Simulation summary

[r2SCAN] Ca(BrO₃)₂·H₂O (P2₁/c): E_form = -0.8 eV/atom
[r2SCAN+rVV10] Bi2 Br1 O4 Pr1 (P4/mmm): E_form = -2.1 eV/atom
[r2SCAN+U] Ca1 Cr1 F7 Ra1 (P2₁/c): E_form = -3.8 eV/atom
[r2SCAN] Ca2 Sr1 Zn2 (Cmmm): E_form = -0.2 eV/atom
[r2SCAN] Au2 Ga2 In1 (P6₃/mmc): E_form = -0.3 eV/atom
[r2SCAN] Li2 S3 Sn2 (C2/m): E_form = -0.9 eV/atom
[r2SCAN] Mg5 S4 Se1 (I4/mmm): E_form = -1.6 eV/atom
[r2SCAN] B19 WIr: E_form = -0.3 eV/atom
[r2SCAN] LuCu4Be (P-6m2): E_form = -0.2 eV/atom
[r2SCAN+U] Cl1 Cs1 Mn2 O7 V2 (Pma2): E_form = -2.3 eV/atom
[r2SCAN] Cd1 Mg2 S3 (Fdd2): E_form = -1.4 eV/atom
[r2SCAN] ZrTi2Bi (Cmcm): E_form = -0.3 eV/atom